Computed values

Within DD-PBE0, O interstitial in amorphous In-Ga-Zn-O (In:Ga:Zn = 1:3:6) (at a site where it rests at charge 0 as a peroxide ion, with O bonded to Zn at 1.97 Å, In at 2.19 Å, and O bonded to Ga at 1.86 Å, Zn at 2.13 Å, Zn at 2.23 Å, Fermi level at the conduction band minimum, against ½O2) (remark: a learned potential made the glass; not checked against measurements, and a related check on crystals missed; one site in one model) is found to have an E_form, charge state 0 of 0.35 eV and an E_form, charge state -2 of -3.06 eV.
Within r²SCAN+rVV10, the etch step (*O)3Si(OH) + H2O(g) + NH3(g) → (*O)2Si(OH)2 + *OH + NH3(g) (H2O breaking the Si-O back bond, with NH3 as the proton's relay) on amorphous SiO2 with a surface OH density of 4.1 nm⁻² (Si center with Si-O distances of 1.59, 1.62, 1.64 and 1.65 Å before reaction, 1.62 Å bond cleaved, 1.45 nm² simulation cell) (remark: one patch of a glass that a learned potential made; one site of one small amorphous model; the surface is metastable, as it has a lower form) is found to have a d(Si–O) of the new bond in the product of 1.61 Å and a d(O–H) of the new bond in the product of 0.97 Å.
an interstitial O2 molecule in amorphous In-Ga-Zn oxide (In:Ga:Zn = 1:2:1) (mean over sites beside voids) was studied in DD-PBE0 (remark: a learned potential made the glass; not checked against measurements, and a related check on crystals missed), where its (0/2-) CTL below the CBM equals 1.12 eV, its (0/-) CTL below the CBM equals 1.27 eV and its (-/2-) CTL below the CBM equals 0.96 eV.
Within B3LYP-D4/C-PCM with no outer waters, [Ge(C2H3O2)(C2H4O2)(OH)3] dissolved in water (trigonal bipyramidal, singlet, ligand bound by 2 carboxyl O, protonated at carboxyl O; ligand, in any protonation state: acetate) is found to have a largest harmonic wavenumber of 3784 cm^-1.